defect chalcopyrite CdAl2Te4 (space group I-4) (+2% uniaxial strain along [100], other dimensions held) was studied in PBE0@PBE, where its theoretical VBM–CBM gap equals 2.87 eV.
TiV2NbO8 (space group #35) was studied in GGA-PBEsol, where its V/N equals 10.4 Å³/atom.